Compound  Symmetry  Case  Theory  Proportion of states on the magnetic ions at the poorer edge of the DMFT band gap, defined as 0 if the gap is absent or set by a broad band [%]
triclinic ordered NiCoSe$_{0.5}$S$_{3.5}$  P1, #1  double counting: fixed, bands: r2scan, kelvin: 600  r2SCAN+DMFT at 600 K with a fixed double counting  0.00